r2SCAN gives the 119Sn Mössbauer spectrum of Ca2MgIr2Sn3 (Cm) a ⟨δ⟩ relative to CaSnO₃ or SnO₂ of 1.74 mm/s.

r2SCAN gives recoil-free γ-ray resonance absorption by tin-119 in rhombohedral Sn₆LaSr (R3̄m) a ⟨δ⟩ relative to CaSnO₃ or SnO₂ of 2.51 mm/s.

r2SCAN gives the 119Sn Mössbauer spectrum of La2PdSn6 (Amm2) a ⟨δ⟩ relative to CaSnO₃ or SnO₂ of 2.08 mm/s.

r2SCAN gives recoil-free γ-ray resonance absorption by tin-119 in monoclinic Sn₃W₂Sc₄C₃ (C2/c) a ⟨δ⟩ relative to CaSnO₃ or SnO₂ of 2.08 mm/s.

r2SCAN predicts that the 119Sn Mössbauer spectrum of In4GaSn5 (Cmmm) has a ⟨δ⟩ relative to CaSnO₃ or SnO₂ of 2.87 mm/s.

r2SCAN gives recoil-free γ-ray resonance absorption by tin-119 in tetragonal Sn₄Mg₃CaSr₂ (P4̄m2) a ⟨δ⟩ relative to CaSnO₃ or SnO₂ of 2.05 mm/s.

r2SCAN+rVV10 predicts that recoil-free γ-ray resonance absorption by tin-119 in rhombohedral Sn₄AuAs₃ (R3m) has a ⟨δ⟩ relative to CaSnO₃ or SnO₂ of 2.33 mm/s.

r2SCAN predicts that recoil-free γ-ray resonance absorption by tin-119 in tetragonal Sn₂PdMgBa (P4/nmm) has a ⟨δ⟩ relative to CaSnO₃ or SnO₂ of 1.98 mm/s.

r2SCAN gives recoil-free γ-ray resonance absorption by tin-119 in triclinic Sn₃La₂ (P1̄) a ⟨δ⟩ relative to CaSnO₃ or SnO₂ of 2.11 mm/s.

r2SCAN predicts that the 119Sn Mössbauer spectrum of In2Sn5 (R-3m) has a ⟨δ⟩ relative to CaSnO₃ or SnO₂ of 2.86 mm/s.

r2SCAN gives recoil-free γ-ray resonance absorption by tin-119 in orthorhombic Sn₆NiSr₂ (Amm2) a ⟨δ⟩ relative to CaSnO₃ or SnO₂ of 2.15 mm/s.

r2SCAN predicts that the 119Sn Mössbauer spectrum of Hf2Zr4Sn3C3 (C2/c) has a ⟨δ⟩ relative to CaSnO₃ or SnO₂ of 2.05 mm/s.

r2SCAN predicts that recoil-free γ-ray resonance absorption by tin-119 in tetragonal Sn₂Cu₄MgSc (P4/mmm) has a ⟨δ⟩ relative to CaSnO₃ or SnO₂ of 1.45 mm/s.

r2SCAN predicts that recoil-free γ-ray resonance absorption by tin-119 in tetragonal Sn₃AlMg₄Sr₂ (P4̄m2) has a ⟨δ⟩ relative to CaSnO₃ or SnO₂ of 1.88 mm/s.

r2SCAN predicts that recoil-free γ-ray resonance absorption by tin-119 in tetragonal Sn₂Zn₂Ca (P4/nmm) has a ⟨δ⟩ relative to CaSnO₃ or SnO₂ of 2.00 mm/s.

r2SCAN predicts that recoil-free γ-ray resonance absorption by tin-119 in orthorhombic Sn₃Pd₅Ba (Cmcm) has a ⟨δ⟩ relative to CaSnO₃ or SnO₂ of 1.79 mm/s.

r2SCAN gives the 119Sn Mössbauer spectrum of CaYSn6 (P4/mmm) a ⟨δ⟩ relative to CaSnO₃ or SnO₂ of 2.53 mm/s.

r2SCAN predicts that recoil-free γ-ray resonance absorption by tin-119 in tetragonal Sn₁₂La₃Ca (P4/mmm) has a ⟨δ⟩ relative to CaSnO₃ or SnO₂ of 2.50 mm/s.

r2SCAN+rVV10 predicts that recoil-free γ-ray resonance absorption by tin-119 in monoclinic Sn₄PSe₃ (P2/c) has a ⟨δ⟩ relative to CaSnO₃ or SnO₂ of 3.31 mm/s.

r2SCAN gives recoil-free γ-ray resonance absorption by tin-119 in alpha-Sn₅Ti₆ a ⟨δ⟩ relative to CaSnO₃ or SnO₂ of 1.85 mm/s.

r2SCAN gives recoil-free γ-ray resonance absorption by tin-119 in tetragonal ordered BaIn₂Sn₁.₅Ge₀.₅ (P4̄m2) a ⟨δ⟩ relative to CaSnO₃ or SnO₂ of 2.11 mm/s.

r2SCAN gives recoil-free γ-ray resonance absorption by tin-119 in hexagonal Sn₄Rh₆B (P6₃/mmc) a ⟨δ⟩ relative to CaSnO₃ or SnO₂ of 1.69 mm/s.

r2SCAN gives recoil-free γ-ray resonance absorption by tin-119 in tetragonal Sn₂AuPdBa (P4/nmm) a ⟨δ⟩ relative to CaSnO₃ or SnO₂ of 2.04 mm/s.

r2SCAN+rVV10 gives recoil-free γ-ray resonance absorption by tin-119 in monoclinic Sn₄Bi₂Se₇ (C2/m) a ⟨δ⟩ relative to CaSnO₃ or SnO₂ of 3.58 mm/s.